Simulation summary

[HISS] ordered MoGe0.5Sn0.5 (R-3m, No. 166) (remark: without LO-TO splitting): ω_max(Γ) = 353 cm^-1
[r²SCAN] MgMnSe2 (Cm, No. 8) (remark: not the ground state): lowest ω_opt(Γ) (< 0 if imaginary) = 50.62 cm^-1